crystal	space group	theory	real dielectric function ε$_{1}$(633 nm)	imaginary dielectric function ε$_{2}$(633 nm)
Au$_{4}$Mg$_{2}$PdZn	P4/mmm	r²SCAN	-11	11
YCu2GaAl	Imm2	r²SCAN	-6.8	8.5
Au$_{2}$CuSr$_{2}$	C2/m	r²SCAN	-6.1	11
Au$_{3}$Pd$_{4}$Pt$_{2}$	C2/m	r²SCAN	-14	19
Ca$_{5}$Pt$_{6}$Y	Cmmm	r²SCAN	-17	13
Ge$_{5}$Pt$_{3}$Sm$_{2}$	Ibam	r²SCAN	0.47	19
Ag$_{4}$InMg$_{3}$	P4/mmm	r²SCAN	-6.1	28
Zr5Ti	P-62m	r²SCAN	-2.0	28